Calculated properties

- zinc-blende ZnS(110) with mixed molecular and dissociated H2S, one per top Zn, one third as SH and H, surface S atom (bonded to 2 H and Zn; donating an H bond to Cl, donating an H bond to S; level with the adsorbate-free surface's top heavy atom) beside reacted HCl (split into Cl (on Zn) and H (on S)), coverage 0.82 per nm²: r2SCAN+rVV10 (remark: the surface is metastable, as it has a lower form; other products may be lower) shortest S–H bond length 1.36 angstrom, distance from S to its farthest bonded H neighbor 1.39 angstrom, S-Zn bond distance 2.43 angstrom, H···S distance as donor D in D–H···S 2.62 angstrom, H···Cl distance as donor D in D–H···Cl 2.11 angstrom